First-principles data

compound & space group & functional & result \\
\hline
LaRuGe2Si & I4mm & r2SCAN meta-GGA & resistivity times mean free path along worst axis 21.9 ×10⁻¹⁶ Ω m² \\
Ti$_{6}$RhSe$_{2}$ & P$\bar{6}$2m & r2SCAN meta-GGA & resistivity times mean free path along worst axis 40.7 ×10⁻¹⁶ Ω m² \\
Ca$_{2}$LaRuC$_{4}$ & C2/m & r2SCAN meta-GGA & resistivity times mean free path along worst axis 47.5 ×10⁻¹⁶ Ω m² \\
Tb$_{2}$Co$_{2}$I & P6$_{3}$/mmc & r2SCAN meta-GGA & resistivity times mean free path along worst axis 97.6 ×10⁻¹⁶ Ω m²; spin polarisation of current 20 % \\
ordered Ba$_{0.5}$Ca$_{0.5}$La & P4mm & r2SCAN meta-GGA & resistivity times mean free path along worst axis 98.1 ×10⁻¹⁶ Ω m² \\
Ta$_{3}$Mn & P4/mmm & r2SCAN meta-GGA & resistivity times mean free path along worst axis 13.1 ×10⁻¹⁶ Ω m² \\
Nb$_{2}$Mn$_{4}$Zn$_{3}$C$_{3}$ & C2/c & r2SCAN meta-GGA & resistivity times mean free path along worst axis 78.9 ×10⁻¹⁶ Ω m² \\
Au$_{2}$HfAl & P6$_{3}$/mmc & r2SCAN meta-GGA & resistivity times mean free path along worst axis 17.8 ×10⁻¹⁶ Ω m² \\
FeCuGe4 & I4/mcm & r2SCAN meta-GGA & resistivity times mean free path along worst axis 32.4 ×10⁻¹⁶ Ω m² \\
SrRh4Sn2 & P42/mnm & r2SCAN meta-GGA & resistivity times mean free path along worst axis 25.3 ×10⁻¹⁶ Ω m² \\
Mg2PdPt6 & P42/mnm & r2SCAN meta-GGA & resistivity times mean free path along worst axis 21.0 ×10⁻¹⁶ Ω m² \\
Sc$_{5}$Ni$_{4}$Si$_{6}$ & Immm & r2SCAN meta-GGA & resistivity times mean free path along worst axis 79.7 ×10⁻¹⁶ Ω m² \\
WNi$_{2}$RhPt & P2$_{1}$/m & r2SCAN meta-GGA & resistivity times mean free path along worst axis 29.3 ×10⁻¹⁶ Ω m² \\
SrAgAl$_{3}$ & I4mm & r2SCAN meta-GGA & resistivity times mean free path along worst axis 16.2 ×10⁻¹⁶ Ω m² \\
NiIn$_{6}$ & P4/mmm & r2SCAN meta-GGA & resistivity times mean free path along worst axis 10.5 ×10⁻¹⁶ Ω m² \\
Zr$_{4}$Pt & I4/m & r2SCAN meta-GGA & resistivity times mean free path along worst axis 15.9 ×10⁻¹⁶ Ω m² \\
Cu₂ErGe₂ & I4/mmm & r2SCAN meta-GGA & resistivity times mean free path along worst axis 19.9 ×10⁻¹⁶ Ω m² \\
GdFe$_{2}$B$_{2}$ & I4/mmm & r2SCAN meta-GGA & resistivity times mean free path along worst axis 22.3 ×10⁻¹⁶ Ω m²; spin polarisation of current -48 % \\
MgCu$_{5}$In$_{7}$ & Imm2 & r2SCAN meta-GGA & resistivity times mean free path along worst axis 16.8 ×10⁻¹⁶ Ω m² \\
ZrTa$_{4}$Nb & P$\bar{3}$m1 & r2SCAN meta-GGA & resistivity times mean free path along worst axis 6.20 ×10⁻¹⁶ Ω m² \\
LaNbSn & P4/nmm & r2SCAN meta-GGA & resistivity times mean free path along worst axis 81.3 ×10⁻¹⁶ Ω m²; spin polarisation of current 25 % \\
In$_{2}$GaBi & P4/mmm & r2SCAN+rVV10 & resistivity times mean free path along worst axis 9.98 ×10⁻¹⁶ Ω m² \\
MgNb$_{2}$Pd$_{9}$ & P4/mmm & r2SCAN meta-GGA & resistivity times mean free path along worst axis 101 ×10⁻¹⁶ Ω m² \\
Nb3Ge & P42/n & r2SCAN meta-GGA & resistivity times mean free path along worst axis 32.6 ×10⁻¹⁶ Ω m² \\